Computed values

m-HfO2, oxygen–hafnium divacancy, in its lowest form at each charge / DD-r2SCAN (remark: the supercell may bias an open shell's anisotropy; a doubtful electronic state; not checked against measurements) / strain derivative of the defect formation energy, dE_f/dε, for biaxial tension in the (001) plane, q = -3, E_F at the VBM: -137 meV/% / strain coefficient of the formation energy for uniaxial stress along [100], tension positive, charge state q = -3, E_F = VBM: -176 meV/%
cyclic adsorbate cyclo[CCHCHCHCHCH] on a Mo(111) slab / r2SCAN+rVV10//rev-vdW-DF2 (remark: the same calculation in rev-vdW-DF2 missed its lab check) / reaction energy of formation from gaseous CH4 and gaseous H2: 5.66 eV
arsenic-doped Si3Ge (P-4m2) containing 7.5×10²⁰ cm⁻³ of substitutional As_Si (2.08% of that sublattice), ordered alloy, periodic array of neutral dopants, site beside 2 Si and 2 Ge, at the undoped r2SCAN lattice, site symmetry mm2, no spin-orbit coupling / TASK on r2SCAN geometries (remark: not checked against measurements; another form is close in energy, and other methods may prefer it; the sampled k-points may miss some valleys) / E_F − E_C (undoped host with the same number of electrons in jellium): 0.466 eV
B in an interstitial site at the coincidence boundary between MoSi2(110) (tetragonal) and SiC(111) (3C polytype, Si-terminated), most stable interstitial site, one solute atom per 0.71 nm², matched at 4:9 surface cells, rotated by 0.1°, SiC strained by -2% and -2.3% / r2SCAN (remark: not checked against measurements; an idealized interface, with no sites tried inside the SiC) / segregation energy referenced to an interstitial site in bulk MoSi2 (negative values favor segregation): -1.87 eV
gas-phase reaction IrI3 → IrI2 + I / a collision-limit estimate on CCSD(T)//PBE0-D3(BJ) with Lindemann falloff (remark: not checked against measurements; the program warned about an electronic state; a ground state's spin is unsure; spin-orbit coupling is treated only roughly) / log10 of the upper limit to the rate constant in s⁻¹ at 300 °C in 100 Pa of N2: 1.0
gas-phase reaction Sn(iPr)(NMe2)3 + HF → Sn(iPr)F(NMe2)2 + HNMe2 / ωB97M(2)//PBE0-D3(BJ) (remark: not checked against measurements) / ΔrH(298 K): -69.3 kJ/mol
bond-breaking step CHCHC* → CCHC* + H* on iodine-precovered rhodium (111), 4.0 I nm⁻², 1.01 nm² cell / harmonic transition-state theory on r2SCAN+rVV10//rev-vdW-DF2 (remark: the same calculation in rev-vdW-DF2 missed its lab check on clean surfaces' barriers; the slab's lower magnetic state isn't used) / log10 of the forward rate coefficient in s⁻¹ at 200 °C: 5.6 / log10 of the forward rate coefficient in s⁻¹ at 300 °C: 6.9 / log10 of the forward rate coefficient in s⁻¹ at 400 °C: 7.8 / log10 of the reverse rate constant in s⁻¹ at 300 °C, per site at unit coverages: 8.7
the reaction Al(C2H5)3I* → Al(C2H5)2I* + C2H5* on Al-terminated Al3Ta(110) / rev-vdW-DF2 (remark: the saddle is mainly another motion than the bond's breaking) / length of the breaking Al-C bond in the transition state: 3.43 angstrom / modulus of the imaginary harmonic frequency of the transition structure on a rigid slab: 19 cm⁻¹ / net Bader charge on the adsorbate in the activated complex: -0.83 e / ZPE difference between transition state and initial state: 0.00 eV
SiF/CoSi2(110) with mixed Co/Si termination / rev-vdW-DF2 (remark: this method missed its lab check) / energy of formation from HF(g), SiH4(g) and H2(g): -1.99 eV
the reaction Ir(acac)3* + H* → Ir(acac)2* + Hacac* on Al/Ir-terminated IrAl(110), Hacac: acetylacetone (enol), acac: acetylacetonate / rev-vdW-DF2 (remark: this method missed its lab check; the path may rise further; only an estimate, as no saddle converged) / barrier height from the separately adsorbed reactants: 1.09 eV
Ti(NMe2)4 adsorbed on hydroxylated bixbyite Y2O3(111), with 3.1 bridging OH per nm², coverage 0.52 per nm², intact / r2SCAN+rVV10 / energy cost of deforming the surface to its adsorbed geometry: 0.59 eV / adsorbate distortion energy: 1.72 eV / adsorbate-slab interaction energy, excluding deformation energies: -4.19 eV / ΔE_c,nl on adsorption (nonlocal dispersion term): -0.93 eV
bare α-Al2O3(0001), Si atom (in C6H16NSi; bonded to 2 H and N, and to O of the surface) of reacted SiH3(NiPr2) (split into C6H16NSi (on Al and O) and H (on Al)), coverage 0.73 per nm² / r2SCAN+rVV10 (remark: other products may be lower) / length of the Si–H bond: 1.46 angstrom / length of the Si–N bond: 1.84 angstrom / adsorbate–surface Si–O bond length: 1.68 angstrom / height z (z = 0 at the top heavy atom of the adsorbate-free surface): 1.8 angstrom
pseudomorphic Co on Au(110), 3 monolayers / r2SCAN+rVV10 (remark: two layers have merged into one denser, buckled layer) / E_vac − E_F: 4.76 eV / nearest-neighbor distance from the first layer to substrate Au: 2.63 angstrom / net atomic charge from Bader analysis, per first-layer atom: 0.28 e / unsigned Hirshfeld spin moment per atom in the outermost layer: 2.08 μ_B / d-band center of the topmost atomic layer (E_F = 0): -1.90 eV
layered hexagonal AlN, held flat, with Si substituted on 18.8% of cation sites and 6.25% of cation sites left vacant for charge compensation, stress-free, one quasi-random Al36Si9N48 cell / LDA (remark: not checked against measurements) / a-axis lattice parameter: 3.228 angstrom / unit-cell edge c: 4.117 angstrom
the gas-phase dissociation TaHCl2⁺ → TaCl2 + H⁺ / ωB97M-V//ωB97X-D3(BJ) (remark: not checked against measurements; a ground state's spin is unsure) / dissociation energy D_0: 8.77 eV
reaction ZrF3(OH)(g) → ZrF3(g) + OH(g) / CCSD(T)//ωB97X-D3(BJ) (remark: not checked against measurements) / bond dissociation energy at 0 K: 5.59 eV
the gas-phase ligand exchange CuCl + Al(CH3)3 → Cu(CH3) + Al(CH3)2Cl / ωB97X-D3(BJ) / new Cu–C bond length in the first product: 1.91 angstrom / MBO(Cu–C) for the new bond in the first product: 1.11 / net atomic charge of Cu in the first product by Hirshfeld partitioning: 0.27 e / Al-Cl bond length in the second product (bond formed by the reaction): 2.11 angstrom / Al–Cl Mayer bond order in the second product (new bond): 1.14 / Hirshfeld atomic charge of Al in the second reaction product: 0.58 e
pre-reaction complex of the gas-phase protolysis HfI4 + N2H4 → Hf(NH2NH)I3 + HI, singlet / PW6B95-D3(BJ)//ωB97X-D3(BJ) (remark: not checked against measurements) / enthalpy minus the summed enthalpies of the isolated reactants, all at 298 K: -114.0 kJ/mol
an isolated pair of neutral He and B atoms, lowest electronic state found, spin-unrestricted / scalar-relativistic CCSD(T) (remark: unlike r2SCAN's) / excess of α over β electrons at an interatomic distance of 0.3 Å: 1 / excess of α over β electrons at an interatomic distance of 0.35 Å: 1 / excess of α over β electrons at an interatomic distance of 0.4 Å: 1 / excess of α over β electrons at an interatomic distance of 0.8 Å: 1 / excess of α over β electrons at an interatomic distance of 0.9 Å: 1
CoH(PF3)2(ads) → Co(PF3)2(ads) + H(ads) on the Co(0001) surface / RPBE//rev-vdW-DF2 (remark: this method puts whole depositions too far uphill; a bond is so stretched that an adsorbate may be little more than its pieces; a ligand is bound by another atom than usual) / energy of reaction with all species adsorbed separately: 0.05 eV
bulk solid ZnO (P63mc), etch reaction ZnO(s) + 2 iPrOH(g) → Zn(OiPr)2(g) + H2O(g) / rev-vdW-DF2//r2SCAN+rVV10 (remark: only r2SCAN+rVV10 has a lab check's verdict) / ΔE_overall per atom removed: 1.67 eV
Fe on Ga's site with added H near the interface of amorphous SiO2 on amorphous InGaZnO4 (model 2), 4.1 Å into the amorphous InGaZnO4 from interface 1 / HISS (remark: one site in one model; shallow levels aren't counted) / q(E_F = E_VBM), a-InGaZnO4: 2 e / stable defect charge for the Fermi level at the bottom of the conduction band of amorphous InGaZnO4: 1 e
SiHOC(CH3)(CHC(CH3)(O)) adsorbed on Ir(111) / optB88-vdW//rev-vdW-DF2 (remark: the same calculation in rev-vdW-DF2 missed its lab check) / formation energy relative to CH4(g), H2O(g), SiH4(g) and H2(g): 1.79 eV
polar o-ZrO2 co-doped on the cation sublattice with Gd (3.12%) and Ta (3.12%), stress-free, one quasi-random Zr30GdTaO64 cell / r2SCAN+rVV10 (remark: not checked against measurements) / mean electronic dielectric constant: 5.06
F + Ge system (two neutral atoms in free space), lowest electronic state found, classical scattering by the repulsive part of the potential, Ge striking F at rest, by laboratory energy / scalar-relativistic r2SCAN (remark: not checked against measurements) / nuclear stopping cross section at 482 eV: 401 eV Å² / nuclear stopping cross section at 1447 eV: 718 eV Å² / nuclear stopping cross section at 4823 eV: 1130 eV Å² / nuclear stopping cross section at 14469 eV: 1530 eV Å²
amorphous InGaZnO4 (a-InGaZnO4), O atom (bonded to 2 In and 1 Zn at 1.89 to 2.19 Å), defect-free, quenched sample 6 / HSE06 on r2SCAN geometries (remark: such values missed their lab check; a learned potential made the glass) / oxygen-17 quadrupolar coupling C_Q: 5.89 MHz
pristine Ru(0001), N atom (in H3NSi3; bonded to 3 Si, and to Ru of the surface) of reacted trisilylamine (split into H6NSi3 (on Ru) and 3 × H (on Ru)), coverage 0.99 per nm² / r2SCAN ΔSCF on r2SCAN+rVV10 geometries (remark: not checked against measurements; other products may be lower) / shift in N 1s core ionisation energy (binding energy plus adsorbate-free surface work function) relative to nitrogen attached to 3 Si in SiH3(NSi2H6) gas: -1.60 eV / initial-state N 1s CLS vs N bonded to 3 Si in SiH3(NSi2H6)(g), after adding Φ of the adsorbate-free surface: 1.44 eV / core-hole relaxation component of the nitrogen 1s binding energy shift relative to N bonded to 3 Si in an isolated SiH3(NSi2H6) molecule, vacuum-aligned by adding the work function of the adsorbate-free slab: -3.04 eV
wurtzite GaN (P63mc), vacancy of Ga next to a vacancy of N, in its lowest form at each charge / r2SCAN (remark: not checked against measurements) / lowest principal value of the elastic dipole tensor for q = -1, E_F = E_VBM (positive = expansive): -7.7 eV / elastic dipole tensor, middle principal component, q = -1, E_F at VBM, positive if the defect expands the lattice: -2.6 eV / highest principal component of the elastic dipole tensor, P_max (charge state -1, Fermi level at the valence band maximum, positive for expansion of the host): 0.9 eV
Si (Fd-3m), interstitial H at the intrinsic stacking fault on (111), charge +1 / r2SCAN (VASP) / Q_Bader(H), lowest-energy fault site: -0.7 e / minimum H–Si separation for the most stable site within the fault: 1.586 angstrom / Bader charge on H in the bulk-like region far from the fault: -0.7 e / shortest H–Si bond length far from the fault: 1.584 angstrom
4H-SiC (P63mc), Hg on Si's site, on the hexagonal site of Si, net spin 3 μB at charge +1 and 2 μB at charge 0 / DD-r2SCAN + one-dimensional multiphonon theory with HSE06 coupling (remark: other routes probably dominate; such values missed their lab check badly, and real capture can be far faster) / direct multiphonon-emission cross section for valence-band hole capture at room temperature, q = 0: 4.1e-19 cm²
the reaction Cu(acac)2* → Cu(acac)* + acac* on Al-terminated θ-CuAl2(001) precovered with 1.1 acac per nm², 1.83 nm² cell, acac: acetylacetonate / harmonic transition-state theory on r2SCAN+rVV10//rev-vdW-DF2 (remark: the same calculation in rev-vdW-DF2 missed its lab check on clean surfaces' barriers; the barrier may be far too high, as the path may not begin at the reactant's lowest pose; the surface itself rearranges; may be too fast, as any rise to the separated fragments isn't counted) / log10 γ (reaction probability per gas-phase collision with the surface, no blocking by the layer, 300 °C): 0.0
amorphous In-Ga-Zn oxide (In:Ga:Zn = 1:3:6), O atom (bonded to 2 Ga and 1 Zn; 1.76 Å from the defect) at interstitial H (charge -1; as a hydroxyl; nearest metals Zn at 2.5 Å, Zn at 2.5 Å, Zn at 2.6 Å, Zn at 2.8 Å and Zn at 3.0 Å) / r2SCAN (remark: such values missed their lab check; a learned potential made the glass; it may ionize in a larger cell; metals trap two of the electrons, and in HSE06 such forms are almost never as stable as charge +1) / oxygen-17 quadrupolar coupling C_Q: 3.51 MHz / EFG asymmetry parameter η: 0.24